Computed values

BaSi [Cmcm]; DFT-r2SCAN; electrons per atom (filled shells, Ba 5p): 6.0; band centre from the Fermi level (filled shells, Ba 5p): -14.05 eV; electrons per atom (filled shells, Si 3p): 3.6; band centre from the Fermi level (filled shells, Si 3p): -2.23 eV
C<sub>8</sub>H<sub>2</sub>O<sub>3</sub>Br<sub>2</sub> [P-1]; r2SCAN+rVV10; hole mass (at 15° from c): 2.2 m_e; hole mass (at 13° from a): 4.8 m_e; hole mass (at 13° from the normal to the ac plane): 7.8 m_e
ScZnLa<sub>2</sub>Se<sub>5</sub> [Cmc2<sub>1</sub>]; DFT-r2SCAN; electrons per atom (filled shells, La 5d): 1.8; electrons per atom (filled shells, La 4f): 0.2; band centre from the Fermi level (filled shells, La 4f): -3.04 eV; electrons per atom (filled shells, Zn 3d): 10; band centre from the Fermi level (filled shells, Zn 3d): -8.70 eV; electrons per atom (filled shells, Sc 3d): 1.7
Ti4WIr [P-3m1]; DFT-r2SCAN; energy of formation: -0.37 eV per atom
AgPdSr<sub>2</sub>N [P4/mmm]; DFT-r2SCAN; states at the Fermi level per eV per atom of its element (Sr 4d): 0.34; states at the Fermi level per eV per atom of its element (Pd 4d): 0.36; states at the Fermi level per eV per atom of its element (Ag 4d): 0.008; states at the Fermi level per eV per atom of its element (N 2p): 0.43
RhY<sub>3</sub>O [Cmcm]; DFT-r2SCAN; electrons outside the atoms per formula unit: 0.10
Tl2CuPa2S6 [C2/m]; r2SCAN+rVV10; nearest neighbours (Cu–S): 2.22 Å; nearest neighbours (Pa–S): 2.64 Å; nearest neighbours (Tl–S): 3.10 Å
RhSc<sub>2</sub>Si<sub>3</sub> [P6<sub>3</sub>/mmc]; DFT-r2SCAN; unscreened plasma energy of free electrons: 2.82 eV; least unscreened plasma energy over polarisations: 2.69 eV; lowest plasmon: 17.90 eV; sunlight absorbed by an opaque piece: 47 %; daylight through a 10 nm film: 22 %; width of hyperbolic range: 0.00 eV
SnY<sub>3</sub>K<sub>3</sub>S<sub>8</sub> [R-3m]; r2SCAN+rVV10; nearest neighbours (Sn–S): 2.61 Å; nearest neighbours (Y–S): 2.73 Å; nearest neighbours (K–S): 3.16 Å
Bi<sub>8</sub>Cu<sub>3</sub>Y<sub>4</sub> [P-4m2]; r2SCAN+rVV10; resistivity times mean free path along worst axis: 83.5 ×10⁻¹⁶ Ω m²
Sr<sub>2</sub>BaF<sub>6</sub> [I4/mmm]; DFT-r2SCAN; gap slope with pressure: 49.4 meV/GPa; calculated gap slope with log volume: -3.41 eV; calculated least direct gap slope with log volume: -3.93 eV; hydrostatic bulk modulus: 69.1 GPa
Pt<sub>2</sub>PdMg<sub>3</sub>Y<sub>3</sub> [P-62m]; DFT-r2SCAN; unscreened plasma energy of free electrons: 3.45 eV; least unscreened plasma energy over polarisations: 2.90 eV; lowest plasmon: 12.02 eV; plasmonic quality −ε1/ε2 at 633 nm: 0.29; sunlight absorbed by an opaque piece: 37 %; daylight through a 10 nm film: 29 %
Co<sub>3</sub>K<sub>4</sub>F<sub>12</sub> [C2/m]; r2SCAN+U; magnetisation: 0.22 T
C<sub>7</sub>H<sub>5</sub>NdO<sub>7</sub>S [P-1]; r2SCAN+rVV10; mean Bader charge (Nd): 2.36 e; mean Bader charge (H): 0.32 e; mean Bader charge (C): 0.30 e; mean Bader charge (O): -1.34 e; mean Bader charge (S): 3.34 e
PbBaTeSe [P4/mmm]; r2SCAN+rVV10; hole mass (in the ab plane): 0.14 m_e; hole mass (along c): 3.3 m_e
USrRbBr<sub>6</sub> [P-31c]; r2SCAN+U; mean Bader charge (Rb): 0.88 e; mean Bader charge (Sr): 1.60 e; mean Bader charge (U): 2.03 e; mean Bader charge (Br): -0.75 e
Ti4TaIn [C2/m]; DFT-r2SCAN; nearest neighbours (Ti–Ti): 2.76 Å; nearest neighbours (Ti–Ta): 2.84 Å; nearest neighbours (Ti–In): 2.91 Å
Ti<sub>3</sub>SbN [C2/m]; DFT-r2SCAN; mean interband ε2 from 800 to 2500 nm: 37
AuSiTe [Pnma]; r2SCAN+rVV10; interband ε2 (3 eV): 10; interband ε2 (5 eV): 9.7
Zn16Al13 [I-43m]; DFT-r2SCAN; interband ε2 (3 eV): 6.8; interband ε2 (5 eV): 1.2
ZrFeRbSe<sub>3</sub> [P2<sub>1</sub>/m]; r2SCAN+rVV10; electrons per atom (filled shells, Rb 4p): 6.0; band centre from the valence band top (filled shells, Rb 4p): -11.71 eV; electrons per atom (filled shells, Fe 3d): 6.6; band centre from the valence band top (filled shells, Fe 3d): -2.59 eV; electrons per atom (filled shells, Zr 4d): 2.8; electrons per atom (filled shells, Se 4p): 4.8
Y3FeCo6Ni2 [R-3m]; r2SCAN+SOC; magnetic anisotropy constant: 1.00 MJ/m³; magnetic anisotropy energy: 0.12 meV per magnetic atom; magnetic anisotropy field: 3.4 T; magnetic hardness parameter: 1.51; bound on the energy product: 109 kJ/m³; spin magnetisation: 0.74 T
IrRh<sub>4</sub>Y<sub>5</sub> [P4/mmm]; DFT-r2SCAN; interband ε2 (3 eV): 8.8; interband ε2 (5 eV): 10
CoBi<sub>2</sub>O<sub>6</sub> [P321]; DFT-HSE06; calculated band gap: 0.00 eV
TaScBa<sub>2</sub>S<sub>6</sub> [R-3m]; r2SCAN+SOC; r2SCAN gap with the coupling: 0.43 eV
Bi<sub>3</sub>Pd<sub>4</sub>Ba<sub>2</sub>Sb [P-4m2], recoil-free γ-ray resonance absorption by antimony-121; r2SCAN+rVV10; isomer shift against InSb (Sb): -0.22 mm/s; quadrupole coupling (Sb): 7.34 mm/s; field gradient Vzz (Sb): -16.7 ×10²¹ V/m²; field gradient's asymmetry (Sb): 0.00
C<sub>12</sub>H<sub>34</sub>Gd<sub>2</sub>N<sub>2</sub>O<sub>26</sub>P<sub>4</sub> [P-1]; r2SCAN+rVV10; elastic constant (C45): -1.9 GPa; elastic constant (C46): -0.5 GPa; elastic constant (C56): 3.9 GPa
Pd<sub>2</sub>CeSi<sub>2</sub> [I4/mmm]; DFT-r2SCAN; unscreened plasma energy of free electrons: 3.80 eV; least unscreened plasma energy over polarisations: 3.47 eV; lowest plasmon: 14.71 eV; plasmonic quality −ε1/ε2 at 633 nm: 0.55; sunlight absorbed by an opaque piece: 41 %; daylight through a 10 nm film: 41 %
FrNiNbO2F4 [C2]; r2SCAN+U shifted to the HSE06 gap; onset of direct absorption at 1 per μm: 4.85 eV; calculated onset above band gap: 0.28 eV; onset of direct absorption at 10 per μm: 5.30 eV; direct absorption at 589 nm: 0.00 per μm; efficiency of an ideal solar cell 0.5 μm thick by direct absorption: 0.0 %
AlGa<sub>2</sub>Hf [I-4m2]; DFT-r2SCAN; elastic constant (C11): 204 GPa; elastic constant (C12): 107 GPa; elastic constant (C13): 49.8 GPa; elastic constant (C33): 221 GPa; elastic constant (C44): 90.6 GPa; elastic constant (C66): 134 GPa
CeTlNa<sub>2</sub>Br<sub>6</sub> [R3]; r2SCAN+U; sizes of spin moments (with spin-orbit coupling, Ce): 1.00 μB; net spin moment (with spin-orbit coupling): 0.99 μB per formula unit
RhMoP [P-62m]; DFT-r2SCAN; states at the Fermi level per eV per atom of its element (Mo 4d): 0.64; states at the Fermi level per eV per atom of its element (Rh 4d): 0.40; states at the Fermi level per eV per atom of its element (P 3p): 0.040